Calculations on Nb2O7Sr2 (Fd-3m, #227) with HSE06 with spin-orbit coupling yield a minimum direct gap minus fundamental gap from HSE06 with spin-orbit coupling of 0.00 eV and a SOC-induced band gap narrowing (HSE06) of 0.01 eV.